DFT results

1. TiIrRuGe (I-4m2): PET-OMat-S (machine-learned potential) elastic constant C44 76.07 GPa, ν_VRH 0.340, longitudinal sound velocity vl (polycrystalline) 5.240 km s⁻¹, aggregate shear-wave velocity VS 2.583 km s⁻¹, ΘD (elastic) 354.6 K
2. ordered Mg0.2Cd0.6Hg0.2S (R3m): PET-OMat-S+D3(BJ) (machine-learned potential) elastic constant C44 14.11 GPa, ν_VRH 0.370, longitudinal sound velocity vl (polycrystalline) 4.030 km s⁻¹, aggregate shear-wave velocity VS 1.828 km s⁻¹, ΘD (elastic) 210.6 K
3. ordered Zn0.4Cd0.6S0.6Te0.4 (R3m): PET-OMat-S (machine-learned potential) elastic constant C44 15.64 GPa, ν_VRH 0.329, longitudinal sound velocity vl (polycrystalline) 3.773 km s⁻¹, aggregate shear-wave velocity VS 1.906 km s⁻¹, ΘD (elastic) 210.8 K
4. Zn3S2Te (P63mc): Stillinger-Weber (force field) elastic constant C44 27.20 GPa, ν_VRH 0.344, longitudinal sound velocity vl (polycrystalline) 5.745 km s⁻¹, aggregate shear-wave velocity VS 2.805 km s⁻¹, ΘD (elastic) 330.4 K
5. Be2RuH6 (Fm-3m): DFT-PBEsol elastic constant C44 39.71 GPa, ν_VRH 0.362, longitudinal sound velocity vl (polycrystalline) 6.458 km s⁻¹, aggregate shear-wave velocity VS 3.004 km s⁻¹, ΘD (elastic) 556.1 K
6. Sc5C3N (P63mc): DFT-PBEsol elastic constant C44 35.62 GPa, ν_VRH 0.377, longitudinal sound velocity vl (polycrystalline) 7.127 km s⁻¹, aggregate shear-wave velocity VS 3.169 km s⁻¹, ΘD (elastic) 429.7 K
7. LuTlSe2 (R-3m): PET-OMAD-S (machine-learned potential) elastic constant C44 26.07 GPa, ν_VRH 0.296, longitudinal sound velocity vl (polycrystalline) 2.817 km s⁻¹, aggregate shear-wave velocity VS 1.516 km s⁻¹, ΘD (elastic) 168.4 K
8. MgNi2Cu3 (P6/mmm): HSE12s elastic constant C44 47.72 GPa, ν_VRH 0.295, longitudinal sound velocity vl (polycrystalline) 5.152 km s⁻¹, aggregate shear-wave velocity VS 2.777 km s⁻¹, ΘD (elastic) 388.6 K
9. SrCaCu2Ga2 (P-3m1): PET-OMAD-S (machine-learned potential) elastic constant C44 25.36 GPa, ν_VRH 0.331, longitudinal sound velocity vl (polycrystalline) 3.640 km s⁻¹, aggregate shear-wave velocity VS 1.830 km s⁻¹, ΘD (elastic) 220.1 K
10. TiCo2ZnGe2 (P-3m1): MACE-MPA-0 (machine-learned potential) elastic constant C44 43.04 GPa, ν_VRH 0.371, longitudinal sound velocity vl (polycrystalline) 5.056 km s⁻¹, aggregate shear-wave velocity VS 2.292 km s⁻¹, ΘD (elastic) 323.7 K
11. Zr4SnC2As (P-6m2): PET-OMAD-S (machine-learned potential) elastic constant C44 104.8 GPa, ν_VRH 0.253, longitudinal sound velocity vl (polycrystalline) 5.852 km s⁻¹, aggregate shear-wave velocity VS 3.364 km s⁻¹, ΘD (elastic) 434.2 K
12. CaSn2 (P-3m1): vdW-DF2 elastic constant C44 17.76 GPa, ν_VRH 0.281, longitudinal sound velocity vl (polycrystalline) 3.399 km s⁻¹, aggregate shear-wave velocity VS 1.876 km s⁻¹, ΘD (elastic) 192.1 K
13. Cu3BS4 (I-42m): MACE-MPA-0 (machine-learned potential) elastic constant C44 41.18 GPa, ν_VRH 0.343, longitudinal sound velocity vl (polycrystalline) 5.625 km s⁻¹, aggregate shear-wave velocity VS 2.751 km s⁻¹, ΘD (elastic) 364.7 K
14. ordered Ge0.75Sn0.25S0.75Se0.25 (R3m): PET-OMAD-S (machine-learned potential) elastic constant C44 41.40 GPa, ν_VRH 0.263, longitudinal sound velocity vl (polycrystalline) 3.956 km s⁻¹, aggregate shear-wave velocity VS 2.243 km s⁻¹, ΘD (elastic) 268.9 K
15. MgCuIn (F-43m): DFT (LDA) elastic constant C44 26.44 GPa, ν_VRH 0.323, longitudinal sound velocity vl (polycrystalline) 4.306 km s⁻¹, aggregate shear-wave velocity VS 2.201 km s⁻¹, ΘD (elastic) 275.3 K
16. CsLiCdS2 (P3m1): PET-MAD-S 1.6 (machine-learned potential) elastic constant C44 21.41 GPa, ν_VRH 0.262, longitudinal sound velocity vl (polycrystalline) 3.891 km s⁻¹, aggregate shear-wave velocity VS 2.210 km s⁻¹, ΘD (elastic) 246.5 K